Computed values

| formula | space group | case | measured | functional | remark | result |
|---|---|---|---|---|---|---|
| zinc-blende ZnS | F-43m | - | band gap = 3.54 eV (sphalerite, 298 K) | GGA-PBEsol | - | calculated widest DOS gap near the Fermi level E<sub>F</sub> 2.088 eV; calculated energy gap between occupied and unoccupied states 2.088 eV |
| ordered Hf<sub>0.25</sub>Zr<sub>0.75</sub>N | Pm-3m, cubic | point defect H<sub>i</sub><sup>0</sup>, supercell of 32 atoms | - | GGA-PBEsol | - | maximum host-atom displacement 0.132 Å |
| CoSbO<sub>4</sub>(110) | Imma, orthorhombic | film thickness 8.4 Å | - | GGA-PBEsol | - | ionization energy 5.73 eV |
| rutile VO2 | P42/mnm | (001) surface, 4.2 Å film | VO2 (P21/c): work function = 4.81 eV | GGA-PBEsol | - | WF 4.78 eV |
| VMnO<sub>4</sub> | Cmmm, orthorhombic | point defect Pt<sub>Mn</sub>, 1-in-4 replacement | - | DFT-LDA | - | substitution energy 3.39 eV |
| Ge<sub>8</sub>S<sub>4</sub>Te<sub>3</sub>Se | Cm, monoclinic | - | - | PET-MAD-S 1.6 (machine-learned potential) | doubtful: it includes the strain energy of another functional's geometry | enthalpy of mixing ΔH<sub>mix</sub> from the Pmn21 end members Ge<sub>2</sub>SSe and Ge<sub>2</sub>STe 3.527 meV atom⁻¹ |
| GaIn<sub>2</sub>Sc<sub>2</sub>N<sub>5</sub> | R3m, rhombohedral | point defect V<sub>In</sub><sup>0</sup> (site 2 of 2), 30-atom supercell, referenced to the pure elements | - | optB88-vdW | doubtful: it includes the strain energy of another functional's geometry | formation enthalpy 4.04 eV |
| AgBaAs(11-20) | P6<sub>3</sub>/mmc, hexagonal | film thickness 4.6 Å | - | HSE06+D3(BJ) | - | conduction band minimum below the vacuum level 2.38 eV |
| NiCoRu<sub>2</sub> | Pmmm, orthorhombic | - | - | MACE-MPA-0 (machine-learned potential) | - | average volume per atom 12.4 Å^3/atom |
| ordered Mg<sub>0.375</sub>Zn<sub>0.625</sub>O | Cm, monoclinic | point defect Ag<sub>Zn</sub> (site 4 of 4), 1-in-10 replacement | - | r²SCAN | - | substitution energy 4.23 eV |
| AgCaP | P-62m, hexagonal | - | - | SevenNet-0 (machine-learned potential) | - | elastic modulus C<sub>44</sub> 20.67 GPa; VRH Poisson's ratio 0.346; v<sub>L</sub> (polycrystal) 4.504 km s⁻¹; polycrystalline shear wave velocity 2.184 km s⁻¹; Debye temperature Θ<sub>D</sub> from the average sound velocity 268.0 K |
| Au<sub>2</sub>O<sub>3</sub>(010) | Fdd2, orthorhombic | film thickness 6.4 Å | - | PBE+D4 | doubtful: it includes the strain energy of another functional's geometry | surface energy 1.40 J m⁻² |
| In<sub>2</sub>Zn<sub>2</sub>S<sub>5</sub> | P6<sub>3</sub>mc, hexagonal | - | a = 3.85, c = 30.85 Å (IIa, 300 K) | PBE+D3(BJ) | - | unit-cell parameter a 3.872 Å; cell parameter along the c axis 30.25 Å; D<sub>calc</sub> 4.403 g/cm^3; mean distance to the closest neighbouring atom 2.387 Å; average interlayer distance d 15.12 Å |
| GaInS<sub>3</sub>(10-10) | R32, rhombohedral | film thickness 7.4 Å | - | HSE06@PBE | - | ionization energy 6.99 eV |
| CsVBr3 | P63/mmc | neutral V vacancy, 30-atom cell, from the pure elements | - | GGA-PBE | not the ground state; doubtful: it includes the strain energy of another functional's geometry | formation enthalpy -0.15 eV |
| FeMgF<sub>4</sub>(010) | Cmmm, orthorhombic | film thickness 10.2 Å | - | PET-OMat-S (machine-learned potential) | - | surface energy 0.63 J m⁻² |
| TaCrC<sub>2</sub>(10-10) | R-3m, rhombohedral | film thickness 3.6 Å | - | PW91 | - | WF 4.03 eV |
| MoSi2-type ZnTi<sub>2</sub>(110) | I4/mmm, tetragonal | film thickness 10.6 Å | - | MACE-MPA-0 (machine-learned potential) | - | surface energy 1.56 J m⁻² |
| AgCuClBr | P3m1 | (11-20) surface, 4.0 Å film | - | GGA-PBEsol | - | ionization energy 5.12 eV |
| Al<sub>4</sub>CuRu(100) | P2<sub>1</sub>/m, monoclinic | film thickness 8.2 Å | - | GGA-PBEsol | - | mean distance to the closest neighbouring atom 2.454 Å; slab thickness between the outermost nuclei 6.334 Å; minimum interatomic distance 2.414 Å |
| Ga<sub>3</sub>In<sub>2</sub>As<sub>4</sub>Sb(11-20) | R3m, rhombohedral | film thickness 8.4 Å | - | r²SCAN | - | conduction band minimum below the vacuum level 3.82 eV |
| ordered Mg<sub>0.5</sub>Zn<sub>0.5</sub>O | R-3m, rhombohedral | point defect Zn<sub>Mg</sub><sup>0</sup>, supercell of 28 atoms | Mg0.5Zn0.5O (alloy): band gap = 4.5 eV (film) | PBE+D3(BJ) | - | calculated widest DOS gap near the Fermi level E<sub>F</sub> 2.309 eV; calculated energy gap between occupied and unoccupied states 2.309 eV |
| VNb<sub>3</sub>C<sub>2</sub>N<sub>2</sub>(11-20) | P-6m2, hexagonal | film thickness 9.1 Å | - | GGA-PBE | - | mean distance to the closest neighbouring atom 2.047 Å; slab thickness between the outermost nuclei 7.597 Å; minimum interatomic distance 2.008 Å |
| SnSe<sub>2</sub> | - | point defect Ga<sub>Sn</sub> in a sheet, 1-in-12 replacement | - | rev-vdW-DF2 | - | WF 6.32 eV |